SrAg2SnF8 (space group P2/m) | DFT (r2SCAN) | average QTAIM atomic volume of Ag 20.1 Å³ | average QTAIM atomic volume of Sr 17.2 Å³ | average QTAIM atomic volume of Sn 9.4 Å³ | average QTAIM atomic volume of F 14.1 Å³
monoclinic LaHfAuAs$_3$ (space group P2$_1$/m, #11) | DFT (r2SCAN) | average QTAIM atomic volume of La 21.9 Å³ | average QTAIM atomic volume of Hf 13.9 Å³ | average QTAIM atomic volume of Au 21.6 Å³ | average QTAIM atomic volume of As 26.9 Å³
RbNaFe2Cl8 (space group C2/m) | r2SCAN+U+rVV10 | average QTAIM atomic volume of Rb 29.3 Å³ | average QTAIM atomic volume of Na 9.1 Å³ | average QTAIM atomic volume of Fe 11.2 Å³ | average QTAIM atomic volume of Cl 34.0 Å³
rhombohedral Ni$_2$MnRhO$_6$ (space group R3, #146) | r2SCAN+U | average QTAIM atomic volume of Ni 8.3 Å³ | average QTAIM atomic volume of Mn 7.1 Å³ | average QTAIM atomic volume of Rh 10.9 Å³ | average QTAIM atomic volume of O 10.5 Å³
Ti2Ni2CuAl5 (space group P4/mbm) | DFT (r2SCAN) | average QTAIM atomic volume of Ti 11.3 Å³ | average QTAIM atomic volume of Ni 23.2 Å³ | average QTAIM atomic volume of Cu 17.4 Å³ | average QTAIM atomic volume of Al 11.1 Å³
orthorhombic NiSiSe (space group Pca2$_1$, #29) | DFT (r2SCAN) | average QTAIM atomic volume of Ni 12.8 Å³ | average QTAIM atomic volume of Si 13.1 Å³ | average QTAIM atomic volume of Se 20.2 Å³
monoclinic RbGdW$_2$O$_8$ (space group C2/c, #15) | DFT (r2SCAN) | average QTAIM atomic volume of Rb 22.8 Å³ | average QTAIM atomic volume of Gd 14.2 Å³ | average QTAIM atomic volume of W 9.2 Å³ | average QTAIM atomic volume of O 13.5 Å³
SrPtAgGa2 (space group P4/nmm) | DFT (r2SCAN) | average QTAIM atomic volume of Sr 18.6 Å³ | average QTAIM atomic volume of Pt 27.8 Å³ | average QTAIM atomic volume of Ag 23.1 Å³ | average QTAIM atomic volume of Ga 17.2 Å³
La2Pd3CuGa4 (space group P-4m2) | DFT (r2SCAN) | average QTAIM atomic volume of La 22.1 Å³ | average QTAIM atomic volume of Pd 22.1 Å³ | average QTAIM atomic volume of Cu 16.6 Å³ | average QTAIM atomic volume of Ga 16.6 Å³
monoclinic Tl$_2$TmYS$_4$ (space group P2/m, #10) | r2SCAN+rVV10 | average QTAIM atomic volume of Tl 29.1 Å³ | average QTAIM atomic volume of Tm 14.4 Å³ | average QTAIM atomic volume of Y 14.4 Å³ | average QTAIM atomic volume of S 28.9 Å³
orthorhombic Ca$_2$InAlO$_5$ (space group Cmc2$_1$, #36) | DFT (r2SCAN) | average QTAIM atomic volume of Ca 11.6 Å³ | average QTAIM atomic volume of In 11.6 Å³ | average QTAIM atomic volume of Al 3.4 Å³ | average QTAIM atomic volume of O 14.1 Å³
SrCaSi3 (space group Cmcm) | DFT (r2SCAN) | average QTAIM atomic volume of Sr 19.2 Å³ | average QTAIM atomic volume of Ca 15.2 Å³ | average QTAIM atomic volume of Si 27.0 Å³
orthorhombic PdAgGa$_4$ (space group Fddd, #70) | DFT (r2SCAN) | average QTAIM atomic volume of Pd 20.2 Å³ | average QTAIM atomic volume of Ag 20.1 Å³ | average QTAIM atomic volume of Ga 16.5 Å³
triclinic RbHg$_2$RuBr$_8$ (space group P-1, #2) | r2SCAN+rVV10 | average QTAIM atomic volume of Rb 30.2 Å³ | average QTAIM atomic volume of Hg 23.3 Å³ | average QTAIM atomic volume of Ru 14.4 Å³ | average QTAIM atomic volume of Br 34.0 Å³
orthorhombic Sr$_3$Au$_9$Ga$_2$ (space group Immm, #71) | DFT (r2SCAN) | average QTAIM atomic volume of Sr 18.3 Å³ | average QTAIM atomic volume of Au 24.6 Å³ | average QTAIM atomic volume of Ga 16.1 Å³
Ba3CaRuO6 (space group R-3c) | DFT (r2SCAN) | average QTAIM atomic volume of Ba 23.3 Å³ | average QTAIM atomic volume of Ca 12.2 Å³ | average QTAIM atomic volume of Ru 10.7 Å³ | average QTAIM atomic volume of O 14.2 Å³
cubic rubidium hexafluorotitanate(IV) | DFT (r2SCAN) | average QTAIM atomic volume of Rb 25.4 Å³ | average QTAIM atomic volume of Ti 6.4 Å³ | average QTAIM atomic volume of F 16.2 Å³
monoclinic K$_2$Cu(C$_2$O$_4$)$_2$·4H$_2$O (space group P2$_1$/c, #14) | r2SCAN+U+rVV10 | average QTAIM atomic volume of K 18.9 Å³ | average QTAIM atomic volume of Cu 10.6 Å³ | average QTAIM atomic volume of H 1.9 Å³ | average QTAIM atomic volume of C 4.6 Å³ | average QTAIM atomic volume of O 16.5 Å³
hexagonal Nd$_3$AgSiS$_7$ (space group P6$_3$, #173) | DFT (r2SCAN) | average QTAIM atomic volume of Ag 17.5 Å³ | average QTAIM atomic volume of Nd 18.9 Å³ | average QTAIM atomic volume of Si 5.4 Å³ | average QTAIM atomic volume of S 26.6 Å³
tetragonal DyAgSe$_2$ (space group I4$_1$md, #109) | DFT (r2SCAN) | average QTAIM atomic volume of Ag 21.3 Å³ | average QTAIM atomic volume of Dy 16.2 Å³ | average QTAIM atomic volume of Se 30.5 Å³
Ti2Rh5Ir (space group Pbam) | DFT (r2SCAN) | average QTAIM atomic volume of Ti 8.8 Å³ | average QTAIM atomic volume of Rh 15.4 Å³ | average QTAIM atomic volume of Ir 17.3 Å³
tetragonal TaVNi$_{14}$ (space group P4/mmm, #123) | DFT (r2SCAN) | average QTAIM atomic volume of Ta 12.0 Å³ | average QTAIM atomic volume of V 9.1 Å³ | average QTAIM atomic volume of Ni 11.1 Å³
orthorhombic RbCdPdF$_6$ (space group Imma, #74) | DFT (r2SCAN) | average QTAIM atomic volume of Rb 26.7 Å³ | average QTAIM atomic volume of Cd 14.5 Å³ | average QTAIM atomic volume of Pd 12.8 Å³ | average QTAIM atomic volume of F 14.8 Å³
triclinic W$_2$Ni$_5$Ir$_2$ (space group P-1, #2) | DFT (r2SCAN) | average QTAIM atomic volume of W 13.3 Å³ | average QTAIM atomic volume of Ni 10.7 Å³ | average QTAIM atomic volume of Ir 16.2 Å³
Sr2AgGe2Si (space group Fmmm) | DFT (r2SCAN) | average QTAIM atomic volume of Sr 20.0 Å³ | average QTAIM atomic volume of Ag 26.6 Å³ | average QTAIM atomic volume of Ge 28.0 Å³ | average QTAIM atomic volume of Si 26.2 Å³
monoclinic Bi$_2$AuSe$_2$ (space group P2$_1$/m, #11) | r2SCAN+rVV10 | average QTAIM atomic volume of Bi 26.1 Å³ | average QTAIM atomic volume of Au 25.3 Å³ | average QTAIM atomic volume of Se 30.9 Å³
tetragonal AgMg$_2$AlTe$_4$ (space group I-42m, #121) | r2SCAN+rVV10 | average QTAIM atomic volume of Ag 25.8 Å³ | average QTAIM atomic volume of Mg 7.6 Å³ | average QTAIM atomic volume of Al 8.3 Å³ | average QTAIM atomic volume of Te 51.3 Å³
Co10Ge3O16 (space group R-3m) | r2SCAN+U | average QTAIM atomic volume of Co 8.9 Å³ | average QTAIM atomic volume of Ge 7.3 Å³ | average QTAIM atomic volume of O 11.7 Å³
tetragonal strontium pernitride (SrN$_2$) (space group P4$_2$/mnm, #136) | DFT (r2SCAN) | average QTAIM atomic volume of Sr 17.9 Å³ | average QTAIM atomic volume of N 16.1 Å³
orthorhombic La$_3$Ru$_2$Zn$_9$ (space group Immm, #71) | DFT (r2SCAN) | average QTAIM atomic volume of La 22.4 Å³ | average QTAIM atomic volume of Ru 19.4 Å³ | average QTAIM atomic volume of Zn 17.5 Å³
monoclinic Bi$_2$InRhO$_6$ (space group P2$_1$/c, #14) | DFT (r2SCAN) | average QTAIM atomic volume of Bi 17.5 Å³ | average QTAIM atomic volume of In 11.8 Å³ | average QTAIM atomic volume of Rh 11.9 Å³ | average QTAIM atomic volume of O 12.1 Å³
BaAgAu2 (space group R-3m) | DFT (r2SCAN) | average QTAIM atomic volume of Ba 27.5 Å³ | average QTAIM atomic volume of Ag 22.1 Å³ | average QTAIM atomic volume of Au 28.1 Å³